Calculated properties

compound; space group; functional; remark; mixing energy relative to AgHg2GaS2Se2 and AgZn2GaS2Se2 in the Cm structure [meV/atom]
Ag1 Ga1 Hg1 S2 Se2 Zn1; Cm; PBEsol+D3; doubtful: it includes the strain energy of another functional's geometry; 6.262